{"formula": "Ag2CdHgAs2S6", "sg": "P1", "xc": "WC", "remark": "doubtful: it includes the strain energy of another functional's geometry", "formation energy referenced to the Cc phases of AgHgAsS3 and AgCdAsS3 [meV per atom]": -0.188}